Simulation summary

Calculations on LiAuF$_6$ (lithium hexafluoroaurate) (R$\bar{3}$) (ε$_{biax}$ = +1.6% in the (0001) plane, all other strains zero) with r2SCAN yield a lowest optical phonon at the zone centre (negative if imaginary) of 115.6 cm⁻¹.